First-principles data

| Crystal | Case | Method | Remark | Result |
|---|---|---|---|---|
| tetragonal Hf<sub>0.75</sub>Zr<sub>0.25</sub>O<sub>2</sub>:Ti (P42/nmc, Ti at 3.12% of cations) | fully relaxed Hf<sub>23</sub>Zr<sub>8</sub>TiO<sub>64</sub> supercell, one special quasi-random structure | hybrid DFT (HSE06) | not checked against measurements | one third of the trace of the optical dielectric tensor 4.56 |
| a Ga dangling bond (backed by three N) near the interface of HfO2 on GaN(0001) | 0.7 Å into the GaN from interface 1, the Ga face, (0001), of GaN against HfO2, total charge 0, reaction: Ga-H + HF → Ga-F + H2 | RPBE | one path at one site in one model; not checked against measurements | forward energy barrier 0.63 eV; back-reaction barrier, E<sub>b</sub>,rev 1.07 eV; reaction energy, ΔE -0.44 eV |
| wurtzite Al0.67Sc0.33N with Ca on 8.33% of the cation sites and Ti on 8.33% of the cation sites | stress-free, one quasi-random Al24Sc16Ti4Ca4N48 cell, lowest unconstrained path found for polarization reversal in 48 formula units | HSE06 on r2SCAN+rVV10 geometries | - | computed bandgap (at the transition state) 2.01 eV |
| a 5-atom W cluster on bare rutile TiO2(110) | lowest form found, unreacted with the surface | DFT (PBEsol) | the same calculation in r2SCAN+rVV10 missed its lab check; depends on the slab's thickness | E/atom above the bulk metal 2.35 eV; cohesive energy per atom of the adsorbed cluster, including its bonding to the surface, vs. free atoms (positive = bound) 6.79 eV |
| dimerized Si(100) slab (2×1 reconstruction, one terminal H per dimer atom) | band of the C-H stretch of CH bonded to two C (5 modes per cell) at the reacting site after the step Si-H* + SiPh(OMe)3 → Si-SiPh(OMe)2* + MeOH, computational cell 1.2 nm² in area | r2SCAN+rVV10 | the product may have lower forms | mean bond distance of the stretching bonds 1.086 Å; k<sub>∥</sub> (Cartesian, interatomic, along the bond) 31.9 eV/Å² |
| clean Cu(100) surface | Si atom (in H8NSi3; bonded to 3 H and N, and to Cu of the surface) of reacted trisilylamine (split into H8NSi3 (on Cu) and H (on Cu)), surface concentration Γ = 0.99 nm⁻² | r2SCAN ΔSCF on r2SCAN+rVV10 geometries | its lab check passed, but had no case like this; other products may be lower | BE(Si 2p3/2) relative to the Fermi edge with single-line experimental calibration 101.11 eV |
| homogeneous gas reaction in which SiBr<sub>4</sub> and In(CH<sub>3</sub>)<sub>3</sub> swap ligands to yield SiBr<sub>3</sub>CH<sub>3</sub> and In(CH<sub>3</sub>)<sub>2</sub>Br | - | ωB97M-V//ωB97X-D3(BJ) | - | κ<sub>Eckart</sub> (highest TS, 100 °C) 1; κ<sub>Eckart</sub> (highest TS, 200 °C) 1; κ<sub>Eckart</sub> (highest TS, 300 °C) 1; κ<sub>Eckart</sub> (highest TS, 400 °C) 1 |
| amorphous In-Ga oxide (In:Ga = 1:5) | O atom (bonded to 3 Ga at 1.85 to 1.87 Å), defect-free, quenched sample 4 | DFT (r2SCAN) | such values missed their lab check; a learned potential made the glass | C_Q(¹⁷O) 4.98 MHz; η (EFG) 0.22 |